Computed values

## WVO4 [Cmmm]
MACE-MPA-0 (machine-learned potential) results
remark: not the ground state; doubtful: it relaxed to a cell whose proportions differ from the given one's by over 8%; without LO-TO splitting
maximum zone-center phonon frequency (no LO-TO splitting): 787 cm-1

## WCoNi2 [F-43m]
EAM (force field) results
remark: without LO-TO splitting
maximum zone-center phonon frequency (no LO-TO splitting): 256 cm-1